Calculated properties

Calculations on C1 Hf4 N1 (Cmmm) with MN12-SX yield a density of states N(E) averaged over approximately E$_{F}$ ± 0.2 eV of 0.332 states/eV per atom.
With PET-OMAD-S+D3(BJ) (machine-learned potential), we obtain for Xe (Im$\bar{3}$m) (under 4.5 GPa pressure) a volume per atom of 37.9 A^3/atom.